First-principles data

In1 Rh1 Sn1 in #139 by DFT-r2SCAN -> plasma frequency ω$_{p}$ 5.20 eV, Fermi velocity v$_{F}$ (rms) 6.39 ×10⁵ m/s, figure of merit ρ$_{0λ}$ 12.7 ×10⁻¹⁶ Ω m², ω$_{p}$,min 4.06 eV, maximum plasma frequency 5.69 eV, ρ × λ (best axis) 10.9 ×10⁻¹⁶ Ω m²
Cr1 Mo1 Nb2 in #74 by DFT-r2SCAN -> plasma frequency ω$_{p}$ 5.98 eV, Fermi velocity v$_{F}$ (rms) 5.45 ×10⁵ m/s, figure of merit ρ$_{0λ}$ 8.23 ×10⁻¹⁶ Ω m², ω$_{p}$,min 4.49 eV, maximum plasma frequency 6.87 eV, ρ × λ (best axis) 6.41 ×10⁻¹⁶ Ω m²
As1 Ba1 O6 Pd1 in #149 by DFT-r2SCAN -> plasma frequency ω$_{p}$ 0.48 eV, Fermi velocity v$_{F}$ (rms) 0.80 ×10⁵ m/s, figure of merit ρ$_{0λ}$ 183 ×10⁻¹⁶ Ω m², ω$_{p}$,min 0.37 eV, maximum plasma frequency 0.53 eV, ρ × λ (best axis) 164 ×10⁻¹⁶ Ω m²
Ag1 Au9 Mg2 in #123 by DFT-r2SCAN -> plasma frequency ω$_{p}$ 7.53 eV, Fermi velocity v$_{F}$ (rms) 11.5 ×10⁵ m/s, figure of merit ρ$_{0λ}$ 10.2 ×10⁻¹⁶ Ω m², ω$_{p}$,min 7.44 eV, maximum plasma frequency 7.58 eV, ρ × λ (best axis) 10.1 ×10⁻¹⁶ Ω m²
Ga3 Ni1 Ru2 Sc3 in #189 by DFT-r2SCAN -> plasma frequency ω$_{p}$ 3.96 eV, Fermi velocity v$_{F}$ (rms) 3.71 ×10⁵ m/s, figure of merit ρ$_{0λ}$ 13.3 ×10⁻¹⁶ Ω m², ω$_{p}$,min 3.18 eV, maximum plasma frequency 5.17 eV, ρ × λ (best axis) 8.10 ×10⁻¹⁶ Ω m²
Ir4 Ni1 Y5 in #123 by DFT-r2SCAN -> plasma frequency ω$_{p}$ 4.61 eV, Fermi velocity v$_{F}$ (rms) 6.07 ×10⁵ m/s, figure of merit ρ$_{0λ}$ 15.8 ×10⁻¹⁶ Ω m², ω$_{p}$,min 4.07 eV, maximum plasma frequency 5.53 eV, ρ × λ (best axis) 12.4 ×10⁻¹⁶ Ω m²
Ag3 Sn6 Sr2 in #189 by DFT-r2SCAN -> plasma frequency ω$_{p}$ 3.34 eV, Fermi velocity v$_{F}$ (rms) 5.84 ×10⁵ m/s, figure of merit ρ$_{0λ}$ 27.5 ×10⁻¹⁶ Ω m², ω$_{p}$,min 2.91 eV, maximum plasma frequency 4.06 eV, ρ × λ (best axis) 18.4 ×10⁻¹⁶ Ω m²
Cr4 Mn5 V1 in #123 by DFT-r2SCAN -> plasma frequency ω$_{p}$ 4.60 eV, Fermi velocity v$_{F}$ (rms) 4.67 ×10⁵ m/s, figure of merit ρ$_{0λ}$ 11.9 ×10⁻¹⁶ Ω m², ω$_{p}$,min 4.28 eV, maximum plasma frequency 4.76 eV, ρ × λ (best axis) 10.5 ×10⁻¹⁶ Ω m²